First-principles data

Calculations on the gas-phase abstraction HfI4 + SiCl3 → HfI3 + SiCl3I with ωB97M-V//ωB97X-D3(BJ) yield a Eckart tunneling factor at the highest transition state (100 °C) of 1, a Eckart tunneling factor at the highest transition state (200 °C) of 1, a Eckart tunneling factor at the highest transition state (300 °C) of 1 and a Eckart tunneling factor at the highest transition state (400 °C) of 1.
Calculations on the aluminum–zirconium complex (Al_La–Zr_La) in A-type lanthanum(III) oxide (charge +1, C1 but nearly Cs symmetry, local vibrational mode: the 2nd highest of 4 found about its light atoms) with RPBE at r2SCAN's lattice (remark: its lab check passed, but had no case like this) yield a harmonic wavenumber of 677 cm-1.
Calculations on an O atom (bonded to 1 Ga and 2 Zn; 3.07 Å from the defect) at interstitial H (charge -1; as a hydroxyl; nearest metals Zn at 2.2 Å, Zn at 2.4 Å, Zn at 2.4 Å, Zn at 2.4 Å and Zn at 2.7 Å) in amorphous oxide of Ga and Zn in the atomic ratio 1:2 with DFT (r2SCAN) (remark: not checked against measurements; a learned potential made the glass; metals trap two of the electrons, and in HSE06 such forms are almost never as stable as charge +1; includes a lasting rearrangement of the glass; without the cell's charged background, about 0.2 eV higher per unit of positive charge; with the core hole its sign may differ) yield an initial-state O 1s binding-energy shift (relative to its element's mean in the defect-free film) of -0.64 eV and an initial-state O 1s binding-energy shift (relative to the same atom without the defect) of 0.00 eV.
With RPBE, we obtain for diffusion of copper along a Σ7 (321)[-111] symmetrical tilt grain boundary in face-centered cubic rhodium (remark: the same calculation in r2SCAN missed its lab check) a segregation energy from its most stable site in bulk Rh (negative if bound) of -0.17 eV.
Calculations on an ordered monolayer of the aminosilane C8H21NSi (O-H* + R-SiMe2(NMe2) → O-SiMe2R* + HNMe2, R = butyl) on 4H-SiC(0001) surface with 1 ML OH (one per outermost Si atom) (3.05 × 10¹⁴ molecules/cm², 1 per cell) with optB88-vdW on rev-vdW-DF2 geometries (remark: not checked against measurements; on the hexagonally stacked one of this polytype's two terraces; the reference surface relaxed to a lower form) yield a reaction energy per molecule (from the uncoated surface and the gas, negative if favourable) of -0.64 eV.
Calculations on an In atom (in CH3In; bonded to C, and to 3 Pd of the surface) of reacted InMe3 (split into CH3In (on Pd) and 2 × CH3 (on Pd)) on bare Pd(111) (coverage 0.95 per nm²) with PBEsol ΔSCF on r2SCAN+rVV10 geometries (remark: its lab check passed, but had no case like this; its calibration, in a metal, may not carry over; other products may be lower) yield a core-level In 3d5/2 binding energy (from the Fermi level, calibrated to one measured line) of 443.83 eV.
With DFT (r2SCAN), we obtain for the tungsten interstitial (W_i) in trigonal tantalum heminitride (Ta2N) (space group P-31m, No. 162) a Bader charge of W of -1.05 e, a magnetic moment of W of 0 μB, a relaxation volume of 21.7 Å³ and a shortest W-Ta distance of 2.28 Å.
Calculations on interstitial H in amorphous SnO2 (156-atom sample no. 2) with r2SCAN + transition-state theory (remark: a learned potential made the glass; the activation energy is too high, to judge by measurements on In-Ga-Zn oxides) yield a log10 of the defect's diffusivity in cm²/s (charge +1, at 100 °C) of -21.0, a log10 of the defect's diffusivity in cm²/s (charge +1, at 200 °C) of -16.8, a log10 of the defect's diffusivity in cm²/s (charge +1, at 300 °C) of -14.0 and a log10 of the defect's diffusivity in cm²/s (charge +1, at 400 °C) of -12.1.
Calculations on a C atom (in C9H24N3Zr; bonded to 3 H and N; 3.9 Å above the adsorbate-free surface's top heavy atom; one of 2 alike) of the adsorbed product of the step O-H* + Zr(NEtMe)4 → O-Zr(NEtMe)3* + HNEtMe on α-cristobalite SiO2(101) surface with 4.9 single silanol groups per nm² (at a coverage of 0.61/nm²) with PBEsol ΔSCF on r2SCAN+rVV10 geometries (remark: not checked against measurements; the product may have lower forms) yield a core-level C 1s binding-energy shift (relative to C bonded to 3 H and N in gaseous Zr(NEtMe)4, a mean over 4 such atoms) of -0.10 eV.
With TASK on r2SCAN+rVV10 geometries, we obtain for an orthorhombic (Pca2_1) ZrO2(001) ferroelectric capacitor with Mo(110) electrodes at zero bias (8 cation planes thick, bcc Mo strained to fit the film, abrupt single-domain model, polarization counted from cubic fluorite, with 1/2 O removed and 1/2 N added for each outermost cation at its top interface, polarized away from the top interface) (remark: the same calculation in HSE06 missed its lab check) an electron barrier (interface that the polarization points away from) of 1.58 eV, an electron barrier (interface that the polarization points toward) of 1.66 eV, a hole barrier (interface that the polarization points away from) of 3.53 eV and a hole barrier (interface that the polarization points toward) of 3.45 eV.
Calculations on the potassium interstitial (K_i) in luzonite AlAs4Ga3 (ordered alloy) with r2SCAN with HSE06 band edges (remark: the carriers may be the host's own; a lower state may be missing; a further charge may be stable) yield an only stable charge of 1 e.
With DFT (r2SCAN), we obtain for bismuth substituting for titanium (Bi_Ti) in anatase titania (space group I41/amd, No. 141) (charge -1, atom: Bi with 6 O at 2.17 to 2.30 Å, part of the defect) a Bader charge of Bi (ground state) of 2.10 e.
With rev-vdW-DF2, we obtain for the solid-to-gas transition 2 VF5 → V2F10 (chain structure, space group Pnma, 8 formula units per primitive cell) (remark: this method missed its lab check on differences between like compounds; probably too high, as the crystal has no thermal expansion or disorder) a sublimation entropy at 298 K and 1 bar of 197 J/(mol K).
Calculations on one H atom on free-standing monolayer h-BN, four-atom hole around one N (that N and its three neighbours removed) with rev-vdW-DF2 on r2SCAN+rVV10 geometries (remark: barely checked against measurements) yield a binding energy (at its deepest site, against the free atom, positive if bound) of 4.19 eV, an energy relative to ½ H2 (at its deepest site) of -1.77 eV and an energy relative to an adatom on the pristine sheet (at its deepest site) of -4.12 eV.
With r2SCAN+rVV10, we obtain for the etch step *AlF2 + HF(g) → *AlF2-F + H (on 1 O), where F is shared with Al (HF splitting its H-F bond; once the site has reacted with 2 HF) on bare α-Al2O3(1-102) (1.22 nm² cell) a highest occupied level of the slab (before the step, relative to vacuum) of -6.67 eV, a lowest unoccupied level of the slab (before the step, relative to vacuum) of -2.00 eV and a change in the cell's outward dipole (with the products adsorbed, from the surface before the step) of -0.22 e Å.
Calculations on an In atom (bonded to 6 O; 3.76 Å from the defect) at an O vacancy (charge +2; the missing O was bonded to 2 In and 2 Zn; nearest metals Zn at 2.4 Å, In at 2.5 Å, Zn at 2.7 Å, In at 2.8 Å and Zn at 2.9 Å) in amorphous oxide of In and Zn in the atomic ratio 1:1 with HSE06 on r2SCAN geometries (remark: such values missed their lab check, which had only other elements; a learned potential made the glass; the sign means little, as η is near 1) yield a quadrupole coupling C_Q of ¹¹⁵In of -190 MHz.